| Compound | Symmetry | Functional | Result |
|---|---|---|---|
| I6In2Pb | R3, rhombohedral | r2SCAN+rVV10 | Vzz(Pb) -0.30 ×10²¹ V/m²; EFG asymmetry parameter η at the Pb site 0.00 |
| Mg2SrY | P4/mmm, tetragonal | DFT (r2SCAN) | Vzz(Sr) 5.12 ×10²¹ V/m²; EFG asymmetry parameter η at the Sr site 0.00; unsigned quadrupole coupling constant (QCC) of Sr 37.8 MHz; Sr NQR frequency ν_NQR (highest line) 6.29 MHz; Vzz(Y) -1.95 ×10²¹ V/m²; EFG asymmetry parameter η at the Y site 0.00 |
| BaYAu | P4/nmm | DFT (r2SCAN) | Vzz(Ba) -6.12 ×10²¹ V/m²; EFG asymmetry parameter η at the Ba site 0.00; unsigned quadrupole coupling constant (QCC) of Ba 34.9 MHz; Ba NQR frequency ν_NQR (highest line) 17.5 MHz; Vzz(Y) 4.08 ×10²¹ V/m²; EFG asymmetry parameter η at the Y site 0.00 |
| WAlGe | P3212 | DFT (r2SCAN) | Vzz(W) -12.9 ×10²¹ V/m²; EFG asymmetry parameter η at the W site 0.04; Vzz(Al) -2.48 ×10²¹ V/m²; EFG asymmetry parameter η at the Al site 0.31; unsigned quadrupole coupling constant (QCC) of Al 8.78 MHz; Al NQR frequency ν_NQR (highest line) 2.59 MHz |
| B3O5Rb | P2_12_12_1, orthorhombic | DFT (r2SCAN) | Vzz(Rb) 5.47 ×10²¹ V/m²; EFG asymmetry parameter η at the Rb site 0.19; unsigned quadrupole coupling constant (QCC) of Rb 17.6 MHz; Rb NQR frequency ν_NQR (highest line) 8.87 MHz |
| Sr6Ca5Mg | Immm | DFT (r2SCAN) | Vzz(Mg) -0.66 ×10²¹ V/m²; EFG asymmetry parameter η at the Mg site 0.10; unsigned quadrupole coupling constant (QCC) of Mg 3.16 MHz; Mg NQR frequency ν_NQR (highest line) 0.945 MHz |
| Mg5Pd4Al4 | I4/m | DFT (r2SCAN) | Vzz(Pd) 1.49 ×10²¹ V/m²; EFG asymmetry parameter η at the Pd site 0.27; unsigned quadrupole coupling constant (QCC) of Pd 23.8 MHz; Pd NQR frequency ν_NQR (highest line) 7.05 MHz; Vzz(Al) 2.61 ×10²¹ V/m²; EFG asymmetry parameter η at the Al site 0.52 |
| Cs2Bi2ZnS5 | Pnma | r2SCAN+rVV10 | Vzz(Zn) -2.21 ×10²¹ V/m²; EFG asymmetry parameter η at the Zn site 0.79; unsigned quadrupole coupling constant (QCC) of Zn 6.51 MHz; Zn NQR frequency ν_NQR (highest line) 1.78 MHz |
| C3Ga3W2Zr4 | C2/c, monoclinic | DFT (r2SCAN) | Vzz(W) -3.06 ×10²¹ V/m²; EFG asymmetry parameter η at the W site 0.32 |
| Y4InAl3 | P4/mmm | DFT (r2SCAN) | Vzz(In) -1.08 ×10²¹ V/m²; EFG asymmetry parameter η at the In site 0.00; unsigned quadrupole coupling constant (QCC) of In 20.1 MHz; In NQR frequency ν_NQR (highest line) 3.35 MHz |
| Rh5Sb3Sr | Cmcm, orthorhombic | DFT (r2SCAN) | Vzz(Sr) -0.72 ×10²¹ V/m²; EFG asymmetry parameter η at the Sr site 0.91; unsigned quadrupole coupling constant (QCC) of Sr 5.31 MHz; Sr NQR frequency ν_NQR (highest line) 0.823 MHz |
| Sc2O2IBr | C2/m | r2SCAN+rVV10 | Vzz(I) -6.59 ×10²¹ V/m²; EFG asymmetry parameter η at the I site 0.65; unsigned quadrupole coupling constant (QCC) of I 110 MHz; I NQR frequency ν_NQR (highest line) 30.7 MHz; Vzz(Br) -9.94 ×10²¹ V/m²; EFG asymmetry parameter η at the Br site 0.40 |
| Cu6GeS8Ta | P6_3mc, hexagonal | DFT (r2SCAN) | Vzz(Ge) -0.29 ×10²¹ V/m²; EFG asymmetry parameter η at the Ge site 0.00; unsigned quadrupole coupling constant (QCC) of Ge 1.35 MHz; Ge NQR frequency ν_NQR (highest line) 0.225 MHz; Vzz(Ta) 1.16 ×10²¹ V/m²; EFG asymmetry parameter η at the Ta site 0.00 |
| Ca2SrZn4 | Immm, orthorhombic | DFT (r2SCAN) | Vzz(Sr) -1.45 ×10²¹ V/m²; EFG asymmetry parameter η at the Sr site 0.93; unsigned quadrupole coupling constant (QCC) of Sr 10.7 MHz; Sr NQR frequency ν_NQR (highest line) 1.65 MHz; Vzz(Ca) -0.39 ×10²¹ V/m²; EFG asymmetry parameter η at the Ca site 0.67 |
| Mn5TaTi4 | P4/mmm, tetragonal | DFT (r2SCAN) | Vzz(Ta) -0.84 ×10²¹ V/m²; EFG asymmetry parameter η at the Ta site 0.00; unsigned quadrupole coupling constant (QCC) of Ta 64.1 MHz; Ta NQR frequency ν_NQR (highest line) 13.7 MHz |
| In2RhZr | Cmcm, orthorhombic | DFT (r2SCAN) | Vzz(Zr) 10.1 ×10²¹ V/m²; EFG asymmetry parameter η at the Zr site 0.13; unsigned quadrupole coupling constant (QCC) of Zr 42.9 MHz; Zr NQR frequency ν_NQR (highest line) 12.8 MHz; Vzz(Rh) 6.21 ×10²¹ V/m²; EFG asymmetry parameter η at the Rh site 0.16 |
| BiCoO6RuSr | Pc, monoclinic | r2SCAN+U | Vzz(Sr) -6.15 ×10²¹ V/m²; EFG asymmetry parameter η at the Sr site 0.47; unsigned quadrupole coupling constant (QCC) of Sr 45.3 MHz; Sr NQR frequency ν_NQR (highest line) 7.42 MHz; Vzz(Bi) -38.6 ×10²¹ V/m²; EFG asymmetry parameter η at the Bi site 0.46 |
| Fr2O3Os | P6_3/mmc, hexagonal | r2SCAN+rVV10 | Vzz(O) 3.38 ×10²¹ V/m²; EFG asymmetry parameter η at the O site 0.78; unsigned quadrupole coupling constant (QCC) of O 2.09 MHz; O NQR frequency ν_NQR (highest line) 0.574 MHz |
| Ca2(SO3)2·H2O | Pbcn, orthorhombic | DFT (r2SCAN) | Vzz(Ca) 1.46 ×10²¹ V/m²; EFG asymmetry parameter η at the Ca site 0.57; unsigned quadrupole coupling constant (QCC) of Ca 1.44 MHz; Ca NQR frequency ν_NQR (highest line) 0.298 MHz; Vzz(H) 3.50 ×10²¹ V/m²; EFG asymmetry parameter η at the H site 0.12 |
| As2Sb | C2/m, monoclinic | r2SCAN+rVV10 | Vzz(Sb) 7.95 ×10²¹ V/m²; EFG asymmetry parameter η at the Sb site 0.30; unsigned quadrupole coupling constant (QCC) of Sb 104 MHz; Sb NQR frequency ν_NQR (highest line) 30.8 MHz |
| Ge2OSc2Y2 | I4/mmm, tetragonal | DFT (r2SCAN) | Vzz(Y) 1.18 ×10²¹ V/m²; EFG asymmetry parameter η at the Y site 0.00; Vzz(Sc) -3.88 ×10²¹ V/m²; EFG asymmetry parameter η at the Sc site 0.13; unsigned quadrupole coupling constant (QCC) of Sc 20.6 MHz; Sc NQR frequency ν_NQR (highest line) 4.42 MHz |
| ClHSeTi | R3m, rhombohedral | r2SCAN+rVV10 | Vzz(Ti) 0.73 ×10²¹ V/m²; EFG asymmetry parameter η at the Ti site 0.00; unsigned quadrupole coupling constant (QCC) of Ti 4.35 MHz; Ti NQR frequency ν_NQR (highest line) 0.932 MHz; Vzz(H) -0.67 ×10²¹ V/m²; EFG asymmetry parameter η at the H site 0.00 |
| AgCa2Y | P4mm, tetragonal | DFT (r2SCAN) | Vzz(Y) 1.32 ×10²¹ V/m²; EFG asymmetry parameter η at the Y site 0.00; Vzz(Ag) 0.47 ×10²¹ V/m²; EFG asymmetry parameter η at the Ag site 0.00 |
| AgPd4Te8 | F-43m, cubic | r2SCAN+rVV10 | Vzz(Ag) 0.00 ×10²¹ V/m²; Vzz(Pd) -2.14 ×10²¹ V/m²; EFG asymmetry parameter η at the Pd site 0.00; unsigned quadrupole coupling constant (QCC) of Pd 34.2 MHz; Pd NQR frequency ν_NQR (highest line) 10.3 MHz |